1. (101) surface of α-cristobalite SiO$_{2}$ with 4.9 Q³ silanols/nm², band of the O-H stretch of hydrogen-bonded OH bonded to Si (the 2nd highest in wavenumber of 3 such; one mode per cell) at the reacting site after the step O-H* + Si(nPr)(OMe)3 → O-Si(OMe)3* + C3H8, 1.6 nm² cell: rev-vdW-DF2 (remark: the product may have lower forms) avg. bond length (stretching bonds) 0.984 Å